First-principles data

## bilayer of one GaSe-type InTe layer on one polar α-In$_{2}$Se$_{3}$-type Ga$_{2}$Se$_{3}$ layer, √3×√3 on 2×2 cells, rotated by 30°, the polar layer strained to fit, as the polar layer's dipole switches from away from GaSe-type InTe to toward it
rev-vdW-DF2 with spin-orbit coupling results
remark: not checked against measurements
change in the mean electrostatic potential at GaSe-type InTe's atoms relative to the polar layer's: 0.964 V